{"compound": "Sr2LaGaSe5", "space_group": "No. 36", "method": "r²SCAN+rVV10", "shear modulus [GPa]": 20.7, "Young modulus [GPa]": 53.3, "Poisson's ratio ν": 0.29, "mass density [g/cc]": 5.14, "bulk modulus (K) [GPa]": 41.2, "universal anisotropy factor A_U": 1.4}
{"compound": "C6H6OS4", "space_group": "No. 9", "method": "r²SCAN+rVV10", "m_e* [m₀]": 4.00}
{"compound": "LaCuBi2", "space_group": "No. 129", "method": "r²SCAN+rVV10", "unscreened Drude plasma energy [eV]": 4.90, "lowest unscreened intraband plasma energy over electric-field directions [eV]": 2.19, "first (lowest) plasmon energy [eV]": 12.74, "fraction of incident sunlight absorbed by an opaque specimen [%]": 45, "visible transmittance T_vis at a film thickness of 10 nm [%]": 23, "width of the hyperbolic frequency range [eV]": 0.00}
{"compound": "La2YAlO", "space_group": "No. 123", "method": "r2SCAN", "remark": "metallic, and in good metals electrons carry most of the heat", "B/G ratio": 1.76, "P-wave velocity V_P [km s⁻¹]": 4.81, "transverse sound velocity [km s⁻¹]": 2.74, "average acoustic velocity [km s⁻¹]": 3.04, "Θ_D [K]": 313, "amorphous limit of the lattice thermal conductivity [W/m-K]": 0.68}
{"compound": "Ba2Pt5B4", "space_group": "No. 12", "method": "r2SCAN", "calculated band gap E_g [eV]": 0.00}
{"compound": "La3SiBr3", "space_group": "No. 214", "method": "r²SCAN+rVV10", "reflectance dip wavelength [nm]": 660, "reflectance R(λ_dip) [%]": 17}
{"compound": "Mg3Ag2Ga3", "space_group": "Cmcm", "method": "r2SCAN", "Im ε_inter at ħω = 3 eV": 12, "Im ε_inter at ħω = 5 eV": 2.4}
{"compound": "Pa2N3Cl", "space_group": "C2/m", "method": "r²SCAN+rVV10", "density of states effective mass for electrons [m₀]": 7.2, "electron effective density of states (Nc) at 300 K [per cm³]": 4.8e+20, "energy difference between the first and second conduction bands [eV]": 0.01, "valence-band hole effective mass [m₀]": 3.1, "m*_DOS,h [m₀]": 6.3, "N_V (300 K) [per cm³]": 4e+20}
{"compound": "RbK2CdCl5", "space_group": "No. 71", "method": "r²SCAN+rVV10 shifted to the HSE06 gap", "real part of the refractive index for E ∥ a at 589 nm": 1.65, "RI at 589 nm (along b)": 1.64, "refractive index along the c axis at 589 nm": 1.65}
{"compound": "Cu4AgZn2", "space_group": "No. 71", "method": "r2SCAN", "Cu 3d projected DOS at the Fermi level (states/eV per Cu atom)": 0.096, "Ag 4d projected DOS at the Fermi level (states/eV per Ag atom)": 0.038, "Zn 3d projected DOS at the Fermi level (states/eV per Zn atom)": 0.006}
{"compound": "Sc6GaP2Se3", "space_group": "No. 12", "method": "r2SCAN", "stiffness coefficient c44 [GPa]": 80.1, "stiffness coefficient c55 [GPa]": 51.8, "stiffness coefficient c66 [GPa]": 45.1, "stiffness coefficient c15 [GPa]": 13.9, "stiffness coefficient c25 [GPa]": -8.6, "stiffness coefficient c35 [GPa]": -6.9}
{"compound": "Ba2NdMoO6", "space_group": "No. 2", "method": "HSE06", "remark": "4f levels left out", "calculated smallest direct band-gap energy E_g,dir [eV]": 1.31}
{"compound": "MgPd2In2", "space_group": "No. 164", "method": "r2SCAN", "stiffness coefficient c11 [GPa]": 138, "stiffness coefficient c12 [GPa]": 65.9, "stiffness coefficient c13 [GPa]": 66.0, "stiffness coefficient c33 [GPa]": 216, "stiffness coefficient c44 [GPa]": 38.1, "stiffness coefficient c14 [GPa]": -2.1}
{"compound": "ZrTi4Ga2", "space_group": "Cmmm", "method": "r2SCAN", "abs(C_Q) for Ga [MHz]": 19.4, "highest Ga NQR frequency [MHz]": 10.3}
{"compound": "La3Ni2Sn7", "space_group": "No. 65", "method": "r2SCAN", "Drude plasma energy ħΩ_p [eV]": 3.25, "root-mean-square Fermi velocity [×10⁵ m/s]": 5.47, "product of electrical resistivity ρ and carrier mean free path λ [×10⁻¹⁶ Ω m²]": 27.5, "minimum plasma frequency [eV]": 2.31, "largest principal plasma frequency [eV]": 3.98, "resistivity scaling figure of merit ρλ for the best axis [×10⁻¹⁶ Ω m²]": 18.9}
{"compound": "BaIr2GaGe", "space_group": "No. 107", "method": "r2SCAN", "D(E_F) [per eV per atom]": 0.35}